DFT results

According to r2SCAN+rVV10, melt-quenched amorphous Se-Ge-Te (28 at.% Ge and 23 at.% Te, balance Se) (remark: a learned potential made the glass; this method failed its lab check; its conductivities tend to be low) has a vibrational thermal conductivity at 100 K in the Allen–Feldman model of 0.122 W/m·K, a vibrational thermal conductivity at 150 K in the Allen–Feldman model of 0.129 W/m·K, a vibrational thermal conductivity at 200 K in the Allen–Feldman model of 0.132 W/m·K, a vibrational thermal conductivity at 250 K in the Allen–Feldman model of 0.134 W/m·K, a vibrational thermal conductivity at 400 K in the Allen–Feldman model of 0.136 W/m·K and a vibrational thermal conductivity at 500 K in the Allen–Feldman model of 0.136 W/m·K.

At the r2SCAN+rVV10 level, melt-quenched amorphous SiMgON (32.3 at.% Si, 6.2 at.% Mg, 43.1 at.% O and 18.5 at.% N) (remark: a learned potential made the glass; this method failed its lab check; its conductivities tend to be low) shows a vibrational thermal conductivity at 100 K in the Allen–Feldman model of 0.467 W/m·K, a vibrational thermal conductivity at 150 K in the Allen–Feldman model of 0.702 W/m·K, a vibrational thermal conductivity at 200 K in the Allen–Feldman model of 0.875 W/m·K, a vibrational thermal conductivity at 250 K in the Allen–Feldman model of 1.00 W/m·K, a vibrational thermal conductivity at 400 K in the Allen–Feldman model of 1.23 W/m·K and a vibrational thermal conductivity at 500 K in the Allen–Feldman model of 1.31 W/m·K.

According to r2SCAN+rVV10, melt-quenched amorphous silicon phosphorus aluminum oxide (Si₀.₇₉P₀.₁₅Al₀.₀₆O₂.₀₄₅) (remark: a learned potential made the glass; the cells have voids; this method failed its lab check; its conductivities tend to be low) has a vibrational thermal conductivity at 100 K in the Allen–Feldman model of 0.448 W/m·K, a vibrational thermal conductivity at 150 K in the Allen–Feldman model of 0.623 W/m·K, a vibrational thermal conductivity at 200 K in the Allen–Feldman model of 0.745 W/m·K, a vibrational thermal conductivity at 250 K in the Allen–Feldman model of 0.833 W/m·K, a vibrational thermal conductivity at 400 K in the Allen–Feldman model of 0.990 W/m·K and a vibrational thermal conductivity at 500 K in the Allen–Feldman model of 1.05 W/m·K.

At the r2SCAN+rVV10 level, melt-quenched amorphous SiMgCaON (24.1 at.% Si, 14.1 at.% Mg, 3.3 at.% Ca, 44.5 at.% O and 14 at.% N) (remark: a learned potential made the glass; this method failed its lab check; its conductivities tend to be low) shows a vibrational thermal conductivity at 100 K in the Allen–Feldman model of 0.490 W/m·K, a vibrational thermal conductivity at 150 K in the Allen–Feldman model of 0.718 W/m·K, a vibrational thermal conductivity at 200 K in the Allen–Feldman model of 0.875 W/m·K, a vibrational thermal conductivity at 250 K in the Allen–Feldman model of 0.985 W/m·K, a vibrational thermal conductivity at 400 K in the Allen–Feldman model of 1.17 W/m·K and a vibrational thermal conductivity at 500 K in the Allen–Feldman model of 1.23 W/m·K.

According to r2SCAN+rVV10, melt-quenched amorphous zirconium scandium oxide (Zr₀.₉₄Sc₀.₀₆O₁.₉₇) (remark: a learned potential made the glass; this method failed its lab check; its conductivities tend to be low) has a vibrational thermal conductivity at 100 K in the Allen–Feldman model of 0.501 W/m·K, a vibrational thermal conductivity at 150 K in the Allen–Feldman model of 0.722 W/m·K, a vibrational thermal conductivity at 200 K in the Allen–Feldman model of 0.877 W/m·K, a vibrational thermal conductivity at 250 K in the Allen–Feldman model of 0.985 W/m·K, a vibrational thermal conductivity at 400 K in the Allen–Feldman model of 1.15 W/m·K and a vibrational thermal conductivity at 500 K in the Allen–Feldman model of 1.20 W/m·K.

According to r2SCAN+rVV10, amorphous Hf65Al20Si15 oxynitride with 50% N (remark: a learned potential made the glass; this method failed its lab check; its conductivities tend to be low) has a vibrational thermal conductivity at 600 K in the Allen–Feldman model of 0.933 W/m·K.

According to r2SCAN+rVV10, amorphous Ge21Si18S61 (remark: a learned potential made the glass; this method failed its lab check; its conductivities tend to be low) has a vibrational thermal conductivity at 600 K in the Allen–Feldman model of 0.230 W/m·K.

At the r2SCAN+rVV10 level, amorphous As32Ge24Te44 (remark: a learned potential made the glass; this method failed its lab check; its conductivities tend to be low) shows a vibrational thermal conductivity at 600 K in the Allen–Feldman model of 0.141 W/m·K.

At the r2SCAN+rVV10 level, melt-quenched amorphous HfZrON (19.9 at.% Hf, 16.9 at.% Zr, 42.3 at.% O and 20.9 at.% N) (remark: a learned potential made the glass; this method failed its lab check; its conductivities tend to be low) shows a vibrational thermal conductivity at 100 K in the Allen–Feldman model of 0.418 W/m·K, a vibrational thermal conductivity at 150 K in the Allen–Feldman model of 0.579 W/m·K, a vibrational thermal conductivity at 200 K in the Allen–Feldman model of 0.699 W/m·K, a vibrational thermal conductivity at 250 K in the Allen–Feldman model of 0.786 W/m·K, a vibrational thermal conductivity at 400 K in the Allen–Feldman model of 0.926 W/m·K and a vibrational thermal conductivity at 500 K in the Allen–Feldman model of 0.970 W/m·K.

According to r2SCAN+rVV10, melt-quenched amorphous Te-Sb (34 at.% Sb, balance Te) (remark: a learned potential made the glass; this method failed its lab check; its conductivities tend to be low) has a vibrational thermal conductivity at 600 K in the Allen–Feldman model of 0.172 W/m·K.

At the r2SCAN+rVV10 level, amorphous Hf56Zr20La19Y5 oxide (remark: a learned potential made the glass; this method failed its lab check; its conductivities tend to be low) shows a vibrational thermal conductivity at 100 K in the Allen–Feldman model of 0.427 W/m·K, a vibrational thermal conductivity at 150 K in the Allen–Feldman model of 0.586 W/m·K, a vibrational thermal conductivity at 200 K in the Allen–Feldman model of 0.702 W/m·K, a vibrational thermal conductivity at 250 K in the Allen–Feldman model of 0.784 W/m·K, a vibrational thermal conductivity at 400 K in the Allen–Feldman model of 0.911 W/m·K and a vibrational thermal conductivity at 500 K in the Allen–Feldman model of 0.949 W/m·K.

According to r2SCAN+rVV10, amorphous In81Zn19 oxide (remark: a learned potential made the glass; this method failed its lab check; its conductivities tend to be low) has a vibrational thermal conductivity at 600 K in the Allen–Feldman model of 0.916 W/m·K.